Simulation summary

* an isolated pair of neutral Nb and Ag atoms, lowest electronic state found, head-on collision, by centre-of-mass energy: scalar-relativistic r2SCAN (remark: not checked against measurements) distance of closest approach (at 1 eV) 2.032 Å, distance of closest approach (at 3 eV) 1.901 Å, distance of closest approach (at 10 eV) 1.677 Å, distance of closest approach (at 30 eV) 1.432 Å, distance of closest approach (at 100 eV) 1.155 Å, distance of closest approach (at 300 eV) 0.920 Å
* O–Ca pair (neutral atoms, isolated), lowest electronic state found, head-on collision, by centre-of-mass energy: scalar-relativistic ωB97M-V (remark: not checked against measurements) distance of closest approach (at 1000 eV) 0.3546 Å, distance of closest approach (at 3000 eV) 0.2175 Å
* Br–Ta pair (neutral atoms, isolated), lowest electronic state found, head-on collision, by centre-of-mass energy: scalar-relativistic PBE0 (remark: not checked against measurements; lacks spin-orbit coupling, which matters here) distance of closest approach (at 1 eV) 1.849 Å, distance of closest approach (at 3 eV) 1.781 Å, distance of closest approach (at 10 eV) 1.635 Å, distance of closest approach (at 30 eV) 1.432 Å, distance of closest approach (at 100 eV) 1.164 Å
* Co–Ni pair (neutral atoms, isolated), lowest electronic state found, head-on collision, by centre-of-mass energy: scalar-relativistic Hartree-Fock (remark: not checked against measurements) distance of closest approach (at 3 eV) 1.967 Å, distance of closest approach (at 10 eV) 1.541 Å, distance of closest approach (at 30 eV) 1.230 Å, distance of closest approach (at 100 eV) 0.948 Å, distance of closest approach (at 300 eV) 0.723 Å, distance of closest approach (at 1000 eV) 0.523 Å
* Ga–Ir pair (neutral atoms, isolated), lowest electronic state found, head-on collision, by centre-of-mass energy: scalar-relativistic PBE0 (remark: not checked against measurements; lacks spin-orbit coupling, which matters here) distance of closest approach (at 1 eV) 1.785 Å, distance of closest approach (at 3 eV) 1.716 Å, distance of closest approach (at 10 eV) 1.573 Å, distance of closest approach (at 30 eV) 1.374 Å, distance of closest approach (at 100 eV) 1.121 Å
* Kr–Rh pair (neutral atoms, isolated), lowest electronic state found, head-on collision, by centre-of-mass energy: scalar-relativistic r2SCAN (remark: not checked against measurements) distance of closest approach (at 1000 eV) 0.652 Å, distance of closest approach (at 3000 eV) 0.4659 Å
* Kr–Re pair (neutral atoms, isolated), lowest electronic state found, head-on collision, by centre-of-mass energy: scalar-relativistic r2SCAN (remark: not checked against measurements; lacks spin-orbit coupling, which matters here) distance of closest approach (at 1 eV) 2.465 Å, distance of closest approach (at 3 eV) 2.114 Å, distance of closest approach (at 10 eV) 1.766 Å, distance of closest approach (at 30 eV) 1.480 Å, distance of closest approach (at 100 eV) 1.185 Å
* P–Sc pair (neutral atoms, isolated), lowest electronic state found, head-on collision, by centre-of-mass energy: scalar-relativistic MP2 (remark: not checked against measurements) distance of closest approach (at 1 eV) 1.707 Å, distance of closest approach (at 3 eV) 1.635 Å, distance of closest approach (at 10 eV) 1.443 Å, distance of closest approach (at 30 eV) 1.199 Å, distance of closest approach (at 100 eV) 0.939 Å, distance of closest approach (at 300 eV) 0.688 Å
* Mg–V pair (neutral atoms, isolated), lowest electronic state found, head-on collision, by centre-of-mass energy: scalar-relativistic MP2 (remark: not checked against measurements) distance of closest approach (at 1 eV) 2.092 Å, distance of closest approach (at 3 eV) 1.840 Å, distance of closest approach (at 30 eV) 1.181 Å, distance of closest approach (at 300 eV) 0.629 Å, distance of closest approach (at 1000 eV) 0.4205 Å, distance of closest approach (at 3000 eV) 0.2681 Å
* an isolated pair of neutral Sr and Sn atoms, lowest electronic state found, head-on collision, by centre-of-mass energy: scalar-relativistic ωB97M-V (remark: not checked against measurements) distance of closest approach (at 1 eV) 2.436 Å, distance of closest approach (at 3 eV) 2.210 Å, distance of closest approach (at 10 eV) 1.856 Å, distance of closest approach (at 30 eV) 1.546 Å, distance of closest approach (at 100 eV) 1.216 Å, distance of closest approach (at 300 eV) 0.941 Å
* an isolated pair of neutral Ar and Pb atoms, lowest electronic state found, head-on collision, by centre-of-mass energy: scalar-relativistic r2SCAN (remark: not checked against measurements) distance of closest approach (at 300 eV) 0.882 Å, distance of closest approach (at 1000 eV) 0.634 Å, distance of closest approach (at 3000 eV) 0.4425 Å
* Ar–W pair (neutral atoms, isolated), lowest electronic state found, head-on collision, by centre-of-mass energy: scalar-relativistic PBE0 (remark: not checked against measurements) distance of closest approach (at 300 eV) 0.836 Å, distance of closest approach (at 1000 eV) 0.598 Å, distance of closest approach (at 3000 eV) 0.4239 Å
* Fe–Sr pair (neutral atoms, isolated), lowest electronic state found, head-on collision, by centre-of-mass energy: scalar-relativistic LDA (remark: not checked against measurements) distance of closest approach (at 1000 eV) 0.581 Å, distance of closest approach (at 3000 eV) 0.4028 Å
* S–Pt pair (neutral atoms, isolated), lowest electronic state found, head-on collision, by centre-of-mass energy: scalar-relativistic CCSD(T) (remark: not checked against measurements) distance of closest approach (at 300 eV) 0.829 Å, distance of closest approach (at 1000 eV) 0.593 Å
* Ba–Tl pair (neutral atoms, isolated), lowest electronic state found, head-on collision, by centre-of-mass energy: scalar-relativistic Hartree-Fock (remark: not checked against measurements) distance of closest approach (at 300 eV) 1.060 Å, distance of closest approach (at 1000 eV) 0.794 Å, distance of closest approach (at 3000 eV) 0.581 Å
* an isolated pair of neutral Cu and I atoms, lowest electronic state found, head-on collision, by centre-of-mass energy: scalar-relativistic MP2 (remark: not checked against measurements) distance of closest approach (at 1000 eV) 0.636 Å